Calculated properties

crystal & system & theory & remark & binding energy of occupied level 23 (counted from the highest, with levels of like energy grouped) [eV] \\
\hline
gaseous SiCl2(thf) & name: dichloro(tetrahydrofuran)silicon & G0W0@ωB97X-D3(BJ)//ωB97X-D3(BJ) & not checked against measurements & 33.4 \\